Task: estimate the r²SCAN+rVV10 shifted to the HSE06 gap result for C12H10Mn2N4O10 (P21/c).
Answer: refractive index at 589 nm nearly parallel to a* 1.55, principal refractive index at 589 nm (axis inclined 3° to c) 1.81 and refractive index n_b at 589 nm 1.83

Q: What does r²SCAN+rVV10 shifted to the HSE06 gap give for La2MnSnSe5 (Cmc21)?
A: The refractive index for 589 nm light polarised parallel to the a-axis is 3.90, the refractive index n_b at 589 nm is 3.77 and the refractive index n in the crystallographic c direction at λ = 589 nm is 3.87.

Q: What does r²SCAN shifted to the HSE06 gap give for RbCrP2S7 (C2)?
A: The n(589 nm, E ⊥ ab) is 2.19, the refractive index n_b at 589 nm is 2.37 and the refractive index for 589 nm light polarised parallel to the a-axis is 2.43.

Q: What does r²SCAN shifted to the HSE06 gap with spin–orbit coupling give for AgBi(CO3)2 (C2/c)?
A: The refractive index n_b at 589 nm is 1.85, the principal refractive index at 589 nm (axis inclined 9° to c) is 1.96 and the refractive index at 589 nm nearly parallel to a* is 2.04.

Task: estimate the r²SCAN+rVV10 shifted to the HSE06 gap result for C6H9KO8 (P21).
Answer: n(589 nm) at 41° from the a axis 1.53, principal refractive index at 589 nm (axis inclined 42° to c) 1.63 and refractive index n_b at 589 nm 1.64

Q: What does r²SCAN+rVV10 shifted to the HSE06 gap give for C19H15O2P (P-1)?
A: The n(589 nm) at 51° from the a axis is 1.82, the principal refractive index at 589 nm (axis inclined 40° to c) is 1.92 and the RI at 589 nm (vibration direction 44° from b) is 1.99.

Task: estimate the r²SCAN+rVV10 shifted to the HSE06 gap result for La2SnSe4 (C2/m).
Answer: n(589 nm) at 26° from the a axis 3.38, refractive index n_b at 589 nm 3.56 and principal refractive index at 589 nm (axis inclined 53° to c) 3.80

Q: What does r²SCAN+rVV10 shifted to the HSE06 gap give for Pb2MgSnCl8 (P2/m)?
A: The principal refractive index at 589 nm (axis inclined 39° to c) is 2.06, the n(589 nm) at 39° from the a axis is 2.10 and the refractive index n_b at 589 nm is 2.11.